Task: estimate the LDA against the same structure relaxed again result for hexagonal BaPd (P63/mmc, no. 194) (compare: structure).
Answer: LDA energy above the lower-energy polymorph in the trial report 94 meV atom⁻¹

Task: estimate the LDA against the same structure relaxed again result for hexagonal PtTe (P63/mmc, no. 194) (compare: structure).
Answer: LDA energy above the lower-energy polymorph in the trial report 140 meV atom⁻¹

Task: estimate the LDA against the same structure relaxed again result for pyrochlore scandium pyrosilicate (Fd-3m, no. 227) (compare: structure).
Answer: LDA energy above the lower-energy polymorph in the trial report -16 meV atom⁻¹

Task: estimate the LDA against the same structure relaxed again result for double perovskite tricalcium tungstate (compare: structure).
Answer: LDA energy above the lower-energy polymorph in the trial report 6 meV atom⁻¹